First-principles data

At the ωB97X-D3(BJ) level, the reactant complex of the gas-phase oxidative addition MoHCp(CO)2 + SiH2Cl2 → MoH(SiH2Cl)CpCl(CO)2 (singlet) shows a H-Si Mayer bond order (extra bond between the reactants) of 0.31 and an overall charge on the first reactant's atoms by Hirshfeld (stockholder) partitioning of 0.22 e.